Calculated properties

DFT-r2SCAN run on HfTiSi4 (010) surface (Amm2, No. 38), slab thickness = 5.4 Å finished: DOS within ~0.2 eV of EF = 0.791 states/eV per atom
WC run on Ir2ZnSi2 (0001) surface (P-3m1, No. 164), slab thickness = 16.5 Å finished: DOS within ~0.2 eV of EF = 0.350 states/eV per atom
DFT (LDA) run on Ta2V (001) surface (Fmmm, No. 69), slab thickness = 13.3 Å finished: DOS within ~0.2 eV of EF = 1.311 states/eV per atom
DFT-r2SCAN run on Mo6C5 (110) surface (C2/m, No. 12), slab thickness = 8.8 Å finished: DOS within ~0.2 eV of EF = 0.411 states/eV per atom
DFT-PBE run on ZnNiTe2 (10-10) surface (P-3m1, No. 164), slab thickness = 7.3 Å finished: DOS within ~0.2 eV of EF = 0.477 states/eV per atom
rev-vdW-DF2 run on 2H-VS2 (P63/mmc), sheet, 4 layers finished: DOS within ~0.2 eV of EF = 0.511 states/eV per atom, spin polarisation in the vicinity of the Fermi level = -23.91 %, max. atomic spin moment ms = 0.748 μ_B
DFT (LDA) run on TiGeSi, (010) film, about 8 Å thick (on the ordered crystal's own axes) finished: DOS within ~0.2 eV of EF = 0.548 states/eV per atom
DFT-PBEsol run on Pd2Ni3 (C2/m, No. 12) finished: DOS within ~0.2 eV of EF = 1.655 states/eV per atom, spin polarisation in the vicinity of the Fermi level = -80.28 %, max. atomic spin moment ms = 0.811 μ_B
DFT-PBE run on PtFe (10-10) surface (R-3m, No. 166), slab thickness = 5.5 Å finished: DOS within ~0.2 eV of EF = 0.996 states/eV per atom, spin polarisation in the vicinity of the Fermi level = -59.83 %, max. atomic spin moment ms = 3.086 μ_B
DFT-PBEsol run on ZrPtSi2 (Pmn21) finished: DOS within ~0.2 eV of EF = 0.285 states/eV per atom
DFT-PBEsol run on PtNiSi2 (Pmc21), (010) surface, 17.3 Å film finished: DOS within ~0.2 eV of EF = 0.426 states/eV per atom
rSCAN run on AgAuSSe (11-20) surface (R3m, No. 160), slab thickness = 8.0 Å finished: DOS within ~0.2 eV of EF = 0.501 states/eV per atom
DFT-PBEsol run on BeGeAs2 (11-20) surface (R3m, No. 160), slab thickness = 5.7 Å finished: DOS within ~0.2 eV of EF = 0.278 states/eV per atom
DFT (LDA) run on NbBiCl (P3m1, No. 156), ultrathin sheet, N = 4 layers (remark: doubtful: the differences between the cells may be largely numerical noise or rounding) finished: DOS within ~0.2 eV of EF = 0.577 states/eV per atom
DFT-r2SCAN run on orthorhombic PdGe finished: DOS within ~0.2 eV of EF = 0.260 states/eV per atom
DFT-PBEsol run on AuSn4, (001)-oriented slab, thickness ≈ 10 Å, Pd substituted for the outermost Sn (remark: doubtful) finished: DOS within ~0.2 eV of EF = 0.549 states/eV per atom
RPBE run on CoPdNi (11-20) surface (P3m1, No. 156), slab thickness = 5.2 Å finished: DOS within ~0.2 eV of EF = 1.163 states/eV per atom, spin polarisation in the vicinity of the Fermi level = -78.39 %, max. atomic spin moment ms = 2.032 μ_B
DFT-PBEsol run on InSn (010) surface (C2/m, No. 12), slab thickness = 6.6 Å (remark: doubtful: the k-mesh, or the interpolation on it, may be too coarse) finished: DOS within ~0.2 eV of EF = 0.467 states/eV per atom
DFT-PBE run on TiTaAlC (P-3m1), (10-10) surface, 10.7 Å film finished: DOS within ~0.2 eV of EF = 0.601 states/eV per atom
DFT-PBE run on TiMo (C2/m), (110) surface, 6.9 Å film finished: DOS within ~0.2 eV of EF = 1.171 states/eV per atom
DFT (LDA) run on Si3CGe2 (P3m1, No. 156) finished: DOS within ~0.2 eV of EF = 0.132 states/eV per atom
DFT-PBEsol run on ε-Ti2N (P42/mnm) finished: DOS within ~0.2 eV of EF = 0.499 states/eV per atom
RPBE run on ω-Ti (10-10) surface, slab thickness = 5.1 Å finished: DOS within ~0.2 eV of EF = 2.037 states/eV per atom
DFT-PBEsol run on NaYAgIn, (110) film, about 8 Å thick, with Tl for the outermost In finished: DOS within ~0.2 eV of EF = 0.816 states/eV per atom
DFT-r2SCAN run on W3MoSi8 (010) surface (Cmmm, No. 65), slab thickness = 3.9 Å finished: DOS within ~0.2 eV of EF = 0.999 states/eV per atom
PW91 run on Ge4SiC3 (P3m1, No. 156) finished: DOS within ~0.2 eV of EF = 0.168 states/eV per atom
DFT (LDA) run on fluorite-type CoSi2 (110) surface (Fm-3m, No. 225), slab thickness = 3.8 Å finished: DOS within ~0.2 eV of EF = 0.617 states/eV per atom
DFT (LDA) run on TiRuGe, (001)-oriented slab, ~12 Å thick, indexed on the ordered crystal's axes finished: DOS within ~0.2 eV of EF = 0.471 states/eV per atom
DFT-PBE run on TiTaCN (R3m), (11-20) surface, 6.1 Å film finished: DOS within ~0.2 eV of EF = 0.414 states/eV per atom
LDA (VWN) run on Ru (10-10) surface, slab thickness = 11.7 Å finished: DOS within ~0.2 eV of EF = 1.140 states/eV per atom
DFT-r2SCAN run on AuCuSn8 (010) surface (C222, No. 21), slab thickness = 5.8 Å (remark: doubtful) finished: DOS within ~0.2 eV of EF = 0.445 states/eV per atom
DFT-PBE run on CaBe2Ge2-type LaNi2As2 (100) surface, slab thickness = 8.5 Å finished: DOS within ~0.2 eV of EF = 0.707 states/eV per atom